First-principles data

[DFT-PBEsol] SmPtGe (I4₁md): formation energy = -1.06 eV/atom
[r2SCAN+U] BaNiO₂ (Cmcm): formation energy = -2.01 eV/atom
[DFT-r2SCAN] Ti5Ir4 (P-3m1): formation energy = -0.82 eV/atom
[DFT-r2SCAN] Y3AsS3 (Pm-3m): formation energy = -2.10 eV/atom